[r²SCAN+rVV10] Co(acac)3 adsorbed on α-cristobalite SiO2(101) with 4.9 single silanols per nm², adsorbed as the whole molecule, 0.61 per square nanometre: shortest O-H···O hydrogen bond length, from surface H to acceptor O = 1.74 Å, largest C-O bond length change upon adsorption = 0.018 Å, largest Co-O bond length change upon adsorption = 0.017 Å, largest change in C-C bond length on adsorption = -0.011 Å
[optB88-vdW//rev-vdW-DF2] HCO* → CH* + O* on the Si-terminated (10-11) surface of hexagonal MoSi2 (remark: the same calculation in rev-vdW-DF2 missed its lab check): energy barrier for the surface reaction from the adsorbed initial state = 0.42 eV